Task: estimate the harmonic transition-state theory on r2SCAN+rVV10//rev-vdW-DF2 result for the reaction Ru(cymene)(tmm)* → Ru(cyclo[C(CH(CH3)2)CHCHC(CH2)CHCH])(tmm)* + H* on Ru(0001) precovered with 7.5 O per nm² (1.59 nm² cell, cymene: p-cymene, tmm: trimethylenemethane) (remark: the same calculation in rev-vdW-DF2 missed its lab check on clean surfaces' barriers; the barrier may be too high, as the path starts above the reactants' lowest state; may be too fast, as any rise to the separated fragments isn't counted).
Answer: base-10 logarithm of the forward reaction rate constant in s⁻¹ at 200 °C 6.2, base-10 logarithm of the forward reaction rate constant in s⁻¹ at 300 °C 7.2 and base-10 logarithm of the forward reaction rate constant in s⁻¹ at 400 °C 7.9

Task: estimate the harmonic transition-state theory on optB88-vdW//rev-vdW-DF2 result for the Ir(acac)(CO)2* → Ir(CO)2* + acac* step on Ir(111) with 6.2 CH3 per 100 Å² preadsorbed (1.61 nm² cell, acac: acetylacetonate) (remark: the same calculation in rev-vdW-DF2 missed its lab check on clean surfaces' barriers; DFT didn't follow the whole path; may be too fast, as any rise to the separated fragments isn't counted).
Answer: base-10 logarithm of the forward reaction rate constant in s⁻¹ at 200 °C -8.4, base-10 logarithm of the forward reaction rate constant in s⁻¹ at 300 °C -4.6, base-10 logarithm of the forward reaction rate constant in s⁻¹ at 400 °C -2.0 and log10 of the reactive sticking coefficient at 300 °C, neglecting site blocking by the layer -10.1

Task: estimate the harmonic transition-state theory on rev-vdW-DF2 result for the Rh(acac)(CO)2* → Rh(CO)2* + acac* step on Rh(111) with 7.6 CO per 100 Å² preadsorbed (1.57 nm² cell, acac: acetylacetonate) (remark: this method missed its lab check on clean surfaces' barriers; the barrier may be far too high, as the path may not begin at the reactant's lowest pose; the barrier may be far too high, as the top wasn't joined to the reactant; no saddle, as the path falls straight to the products; may be too fast, as any rise to the separated fragments isn't counted).
Answer: base-10 logarithm of the forward reaction rate constant in s⁻¹ at 200 °C -2.1, base-10 logarithm of the forward reaction rate constant in s⁻¹ at 300 °C 0.2, base-10 logarithm of the forward reaction rate constant in s⁻¹ at 400 °C 1.9 and log10 of the reactive sticking coefficient at 300 °C, neglecting site blocking by the layer 0.0